DFT results

Li2Ga2TeSe3 [Fmm2] by DFT-PBEsol => volumetric mass density 4.408 g/cm3, mean NN distance 2.477 Å, lattice parameter a 7.889 Å, b-axis lattice constant 8.064 Å, unit-cell edge length c 12.27 Å, Se–neighbour distance averaged over the 4 closest atoms 2.478 Å
SiGe$_{3}$N$_{4}$O$_{2}$ [P1] by DFT-PBE => volumetric mass density 4.045 g/cm3, mean NN distance 1.747 Å, lattice parameter a 5.106 Å, b-axis lattice constant 5.477 Å, unit-cell edge length c 5.482 Å, Si–neighbour distance averaged over the 4 closest atoms 1.718 Å
ordered Mo$_{0.25}$W$_{0.75}$O$_{3}$ [Im$\bar{3}$m] by DFT-PBE => volumetric mass density 6.232 g/cm3, mean NN distance 1.911 Å, lattice parameter a 7.648 Å, W–neighbour distance averaged over the 6 closest atoms 1.913 Å, Mo–neighbour distance averaged over the 6 closest atoms 1.910 Å
HfZr$_{3}$TiN$_{5}$ [Imm2] by DFT-PBEsol => volumetric mass density 8.405 g/cm3, mean NN distance 2.212 Å, lattice parameter a 3.163 Å, b-axis lattice constant 4.488 Å, unit-cell edge length c 15.87 Å, Zr–neighbour distance averaged over the 6 closest atoms 2.262 Å
YSc3In4Al4N12 [P3m1] by DFT-PBEsol => volumetric mass density 6.053 g/cm3, mean NN distance 2.171 Å, lattice parameter a 6.301 Å, unit-cell edge length c 7.652 Å, Sc–neighbour distance averaged over the 6 closest atoms 2.227 Å, Y–neighbour distance averaged over the 6 closest atoms 2.291 Å
Li$_{9}$Bi$_{2}$Sb [Immm] by DFT-r2SCAN => volumetric mass density 4.536 g/cm3, mean NN distance 2.857 Å, lattice parameter a 4.707 Å, b-axis lattice constant 6.635 Å, unit-cell edge length c 14.12 Å, Bi–neighbour distance averaged over the 8 closest atoms 2.896 Å
Ge$_{8}$S$_{4}$TeSe$_{3}$ [Cm] by rev-vdW-DF2 => volumetric mass density 4.860 g/cm3, mean NN distance 2.518 Å, lattice parameter a 8.804 Å, b-axis lattice constant 7.660 Å, unit-cell edge length c 10.88 Å, β (conventional cell) 90.01 deg
ZrTaNb4N6 [Cm] by DFT-r2SCAN => volumetric mass density 9.094 g/cm3, mean NN distance 2.227 Å, lattice parameter a 5.962 Å, b-axis lattice constant 5.769 Å, unit-cell edge length c 7.870 Å, β (conventional cell) 100.9 deg
ordered Al$_{1.5}$Ga$_{0.5}$O$_{3}$ [Cm] by DFT-PBE => volumetric mass density 4.125 g/cm3, mean NN distance 1.832 Å, lattice parameter a 12.05 Å, b-axis lattice constant 2.966 Å, unit-cell edge length c 5.730 Å, β (conventional cell) 104.1 deg
Mg2ZnCd3O6 [Cm] by DFT (LDA) => volumetric mass density 5.621 g/cm3, mean NN distance 2.002 Å, lattice parameter a 17.69 Å, b-axis lattice constant 3.353 Å, unit-cell edge length c 5.451 Å, β (conventional cell) 90.25 deg
Ga$_{2}$Al$_{2}$Sb$_{3}$As [Fmm2] by DFT-PBEsol => volumetric mass density 4.818 g/cm3, mean NN distance 2.544 Å, lattice parameter a 8.522 Å, b-axis lattice constant 8.524 Å, unit-cell edge length c 12.03 Å, Sb–neighbour distance averaged over the 4 closest atoms 2.651 Å
vacancy-ordered double perovskite cesium chloroplatinate [Fm$\bar{3}$m] by DFT-r2SCAN => volumetric mass density 4.050 g/cm3, mean NN distance 2.634 Å, lattice parameter a 10.34 Å, average nearest-neighbor distance for chlorine atoms 2.340 Å; vs expt.: density = 4.197 g/cm³, a = 10.19 Å (cubic, powder X-ray diffraction)